Calculated properties

Ti2Br3Cl5 in P1 by PBE+D3(BJ) → ΔEf -1.56 eV atom⁻¹
Ba₃In₄O₁₀Sr in P1 by SevenNet-0 (machine-learned potential) → ΔEf -2.11 eV atom⁻¹